Computed values

With PBE, we obtain for a (010) slab of Ge3SSeTe (Cm) (4.0 Å thick film) an ionization potential of 5.02 eV. With PBE+D3(BJ), we obtain for N on the S site (next to 3 Ti) in MoTiS4 (P-6m2) (sublattice concentration 1/16) (remark: doubtful) a substitution energy of 1.00 eV.